DFT results

## interstitial O near the interface of amorphous SiO2 on amorphous InGaZnO4, 3.0 Å into the amorphous InGaZnO4 from interface 2, bonded to 1 In + 1 O at charge +1, bonded to 3 In at charge -2
r2SCAN meta-GGA results
remark: one site in one model; the glass itself may hold the carrier; includes a wider rearrangement of the stack; the same calculation in HSE06 missed its lab check
thermodynamic charge-state transition energy (+1/0) measured from the valence band top of amorphous InGaZnO₄: 0.48 eV

## gas-phase dissociation SiF4(NHMe2) → SiF3(NHMe2) + F
ωB97M-V//ωB97X-D3(BJ) results
remark: not checked against measurements
bond dissociation energy (BDE) at 0 K: 6.85 eV

## bare β-Si3N4(0001), O atom (bonded to O, and to Si of the surface) of intact adsorbed O2, coverage 0.67 per nm²
PBEsol ΔSCF on r2SCAN+rVV10 geometries results
remark: not checked against measurements; the surface is metastable, as it has a lower form; at best metastable, as a reacted form is lower; less sure, as electrons probably drifted into a level that the hole pulls down
O 1s XPS peak shift in binding energy, referenced to O with 2 bonded H neighbours in H₂O vapour: -2.71 eV

## gas-phase dissociation Ru(dmbd)(CO)⁻ → Ru(CO)⁻ + dmbd, dmbd: 2,3-dimethylbutadiene
ωB97M-V//ωB97X-D3(BJ) results
remark: not checked against measurements
dissociation energy at 0 K: 2.31 eV

## amorphous HfO2 with 6.7 OH per nm², (cyclopentadienyl)tris(dimethylamido)hafnium adsorbed on a full inhibitor layer of butyltrihydroxysilane (bound by Si(nBu)(OH)3 + OH* → SiC4H11O3* + H2O; 4.2 per nm²), 1.19 nm² cell
transition-state theory on HSE06-D3(BJ)//r2SCAN+rVV10 results
remark: not checked against measurements; one patch of a glass that a learned potential made; the reference layer relaxed to a lower form; with estimated vibrations
Arrhenius activation energy of molecular desorption at 250 °C: 0.65 eV
log10 of the rate coefficient for molecular desorption in s⁻¹ at 150 °C: 11.3
log10 of the rate coefficient for molecular desorption in s⁻¹ at 250 °C: 12.8

## hydroxylated (101) face of α-cristobalite (SiO₂) bearing 4.9 Q³ silanols per nm², etch step (*O)3Si(CH3) + H2O(g) → (*O)2Si(CH3)(OH) + *OH (H2O breaking the Si-O back bond), 1.63 nm² cell
HSE06-D3(BJ)//r2SCAN+rVV10 results
theoretical thin-slab energy gap before the reaction step, taking surface states into account: 7.56 eV
highest occupied level of the slab relative to the vacuum level before reaction: -8.83 eV
pre-reaction lowest unoccupied energy level of the slab with respect to vacuum: -1.27 eV
theoretical HOMO–LUMO gap of the thin slab at the transition state, including surface states: 7.17 eV
theoretical E_g of the thin slab with adsorbed products, surface states included: 7.45 eV

## low-density non-crystalline InGaZnO₄ (mass density 5.53 g/cm³), Zn atom (bonded to 4 O; 3.43 Å from the defect) at an O vacancy (charge 0; the missing O was bonded to 1 In, 1 Ga and 1 Zn; nearest metals Zn at 1.4 Å, Ga at 1.7 Å, In at 1.9 Å, Zn at 2.8 Å and Zn at 3.4 Å)
r2SCAN meta-GGA results
remark: such values missed their lab check; a learned potential made the glass; the sign means little, as η is near 1
C_Q(⁶⁷Zn): 21.2 MHz
electric-field-gradient (EFG) asymmetry η: 0.99

## SiClI adsorbed on Si-terminated CoSi2(111)
optB88-vdW//rev-vdW-DF2 results
remark: the same calculation in rev-vdW-DF2 missed its lab check
reaction energy of formation from gaseous HCl, SiH₄, HI and H₂: -2.46 eV

## amorphous multicomponent oxide with In, Ga and Zn cations in a mole ratio of 2:1:3, O atom (bonded to 2 In and 1 Ga; 3.94 Å from the defect) at interstitial H (charge -1; as a hydroxyl; nearest metals Zn at 2.4 Å, Ga at 2.5 Å, In at 2.7 Å, In at 2.7 Å and In at 2.7 Å)
LAK on r2SCAN geometries results
remark: such values missed their lab check; a learned potential made the glass; metals trap two of the electrons, and in HSE06 such forms are almost never as stable as charge +1; includes a lasting rearrangement of the glass
¹⁷O quadrupolar coupling constant C_Q: 4.42 MHz

## adsorbed CH₃CH₂CHC on Rh(211)
rev-vdW-DF2 results
remark: this method missed its lab check
E_form using CH₄ gas and H₂ gas as references: 2.44 eV

## rutile SnO₂, pair made of Sn-site Al and a vacant O site, charge +2, spin 1/2, about Cs symmetry, nucleus: Sn with 6 O at 2.04 to 2.13 Å, 4.61 Å from the atom with the most spin, mean of 2 alike
HSE06 hybrid DFT results
remark: the isotropic part lacks core polarization
isotropic ¹¹⁹Sn hyperfine coupling constant A_iso: 29.6 MHz
¹¹⁹Sn dipolar hyperfine coupling T (A∥ = a_iso + 2T): -2.13 MHz

## layered hexagonal (held flat) Zn0.67Mg0.33O with uncompensated vacancies on 2.08% of the O sites, stress-free, one quasi-random Zn32Mg16O47 cell
r2SCAN+rVV10 results
mean Bader charge on Zn atoms: 1.26 e
mean Bader charge on Mg atoms: 1.74 e
mean Bader charge on O atoms: -1.45 e

## amorphous multicomponent oxide with In, Ga and Zn cations in a mole ratio of 3:1:2, In atom (neighbours O at 2.12, 2.16, 2.17, 2.22, 2.24 and 2.27 Å; nearest metal Zn at 3.23 Å; 4.0 Å from the defect) at interstitial H (charge 0; as H on metal; nearest metals Zn at 1.9 Å, In at 2.0 Å, Ga at 2.6 Å, In at 2.9 Å and Zn at 3.0 Å)
HSE06 on r2SCAN geometries results
remark: a learned potential made the glass; the structure isn't a minimum in HSE06; this form is never the stable one in HSE06
N_s↑ − N_s↓ in the atom's PAW sphere: -0.002 electrons
p-electron spin moment of the atom within its PAW sphere: -0.001 electrons
atomic d spin population ρ_d within the PAW radius: 0.001 electrons

## gaseous Sc(dmap)3, dmap: 1-dimethylamino-2-propoxo
PBE0-D3(BJ) results
closest Sc-O separation between the central atom and its ligands: 1.967 Å
longest Sc–O coordination distance at the Sc center: 1.993 Å
closest Sc-N separation between the central atom and its ligands: 2.387 Å
longest Sc–N coordination distance at the Sc center: 2.598 Å
partial charge on the central Sc from IAO population analysis: 1.35 e
q(Sc) of the central atom from Bader analysis: 2.09 e

## H adlayer on the W(110) surface, 1.14 nm² cell
rev-vdW-DF2 results
work function at an adsorbate density of 7.9 nm⁻²: 4.80 eV
average net Bader charge on each adsorbate at 7.9 nm^-2: -0.45 e
work function at an adsorbate density of 10.5 nm⁻²: 4.73 eV
average net Bader charge on each adsorbate at 10.5 nm^-2: -0.45 e
work function at an adsorbate density of 14.1 nm⁻²: 4.61 eV
average net Bader charge on each adsorbate at 14.1 nm^-2: -0.44 e

## tetragonal Pd₅AlI₂ (I4/mmm), r2SCAN structure
HSE06 + Boltzmann transport with a constant mean free path results
remark: the same calculation in r2SCAN missed its lab check; without dispersion, so weakly bound layers or chains may lie too far apart; so anisotropic that a polycrystal's value can lie far from the mean
low-field ordinary Hall constant at 295 K for a field applied along the a direction (positive if hole-like): -2.75 ×10⁻¹⁰ m³/C
ordinary Hall resistivity per unit field ρ_H/B at 295 K for weak B along c (negative for electron-like conduction): -1.91 ×10⁻¹⁰ m³/C
low-field ordinary Hall constant at 295 K, averaged over field directions (positive if hole-like): -2.47 ×10⁻¹⁰ m³/C